DFT results

amorphous InGaZnO4, O atom (bonded to 1 Ga and 2 Zn; 3.62 Å from the defect) at interstitial H (charge -1; as a hydroxyl; nearest metals In at 2.6 Å, Zn at 2.6 Å, Ga at 2.7 Å, Ga at 2.8 Å and In at 3.0 Å) | HSE06 on r2SCAN geometries (remark: such values missed their lab check; a learned potential made the glass; metals trap two of the electrons, and in HSE06 such forms are almost never as stable as charge +1; includes a lasting rearrangement of the glass; the sign means little, as η is near 1) | C_Q(¹⁷O) -3.49 MHz